DFT results

low-density amorphous InGaZnO₄ (4.75 g/cm³), Ga atom (bonded to 4 O at 1.80 to 1.93 Å), sample 2, generated by quenching, no defect introduced
functional: HSE06 on r2SCAN geometries
remark: such values missed their lab check; a learned potential made the glass
⁷¹Ga C_Q: 25.7 MHz